## MgGa2GeN4 [#31], temperature: 300
DFT-HSE06 results
phonon thermal conductivity in the direction of highest conductivity at 300 K from HSE06 Boltzmann transport calculations: 97.49 W/m-K
isotropic average of κl at 300 K in the absence of isotopic disorder (HSE06 Boltzmann transport calculation): 102.82 W/m-K
four-phonon scattering rate normalized to the total rate for heat-carrying phonons at 300 K (BTE at the HSE06 level): 2.5 %
phonon mean free path at 50% cumulative lattice thermal conductivity at 300 K (BTE, HSE06): 446.4 nm
lattice thermal conductivity κa at 300 K (Boltzmann transport, HSE06 hybrid functional): 95.86 W/m-K
lattice contribution to the thermal conductivity along b at 300 K (Boltzmann transport, HSE06 hybrid functional): 93.30 W/m-K

## AgCd2AlS4 [#121]
DFT-HSE06 results
phonon thermal conductivity in the direction of highest conductivity at 300 K from HSE06 Boltzmann transport calculations: 2.89 W/m-K

## CuGa3As2Te2 [#115], temperature: 300
DFT-HSE06 results
phonon thermal conductivity in the direction of highest conductivity at 300 K from HSE06 Boltzmann transport calculations: 13.81 W/m-K
isotropic average of κl at 300 K in the absence of isotopic disorder (HSE06 Boltzmann transport calculation): 11.92 W/m-K
four-phonon scattering rate normalized to the total rate for heat-carrying phonons at 300 K (BTE at the HSE06 level): 13.0 %
phonon mean free path at 50% cumulative lattice thermal conductivity at 300 K (BTE, HSE06): 89.3 nm
lattice thermal conductivity κa at 300 K (Boltzmann transport, HSE06 hybrid functional): 13.81 W/m-K
lattice contribution to the thermal conductivity along b at 300 K (Boltzmann transport, HSE06 hybrid functional): 13.81 W/m-K

## tetragonal GeO2
DFT-HSE06 results
phonon thermal conductivity in the direction of highest conductivity at 300 K from HSE06 Boltzmann transport calculations: 62.81 W/m-K
HSE06 isotope effect P = κ_pure/κ_nat − 1 on the lattice thermal conductivity at 300 K: 5.31 %

## Mg6SeS5 [C2/m]
DFT-HSE06 results
phonon thermal conductivity in the direction of highest conductivity at 300 K from HSE06 Boltzmann transport calculations: 6.34 W/m-K

## Si7C [#215]
DFT-HSE06 results
phonon thermal conductivity in the direction of highest conductivity at 300 K from HSE06 Boltzmann transport calculations: 95.39 W/m-K
HSE06 isotope effect P = κ_pure/κ_nat − 1 on the lattice thermal conductivity at 300 K: 5.4 %

## CaGeO3 wollastonite [#2]
DFT-HSE06 results
phonon thermal conductivity in the direction of highest conductivity at 300 K from HSE06 Boltzmann transport calculations: 3.12 W/m-K

## ZrGeTe4 [Cmc21], temperature: 300
HSE06+D3 results
phonon thermal conductivity in the direction of highest conductivity at 300 K from HSE06 Boltzmann transport calculations: 7.02 W/m-K
isotropic average of κl at 300 K in the absence of isotopic disorder (HSE06 Boltzmann transport calculation): 4.07 W/m-K
four-phonon scattering rate normalized to the total rate for heat-carrying phonons at 300 K (BTE at the HSE06 level): 3.8 %
phonon mean free path at 50% cumulative lattice thermal conductivity at 300 K (BTE, HSE06): 48.2 nm
lattice thermal conductivity κa at 300 K (Boltzmann transport, HSE06 hybrid functional): 7.02 W/m-K
lattice contribution to the thermal conductivity along b at 300 K (Boltzmann transport, HSE06 hybrid functional): 1.77 W/m-K